{"formula": "NbNi2Al", "sg": "#123", "xc": "HSE06", "bulk modulus B [GPa]": 192}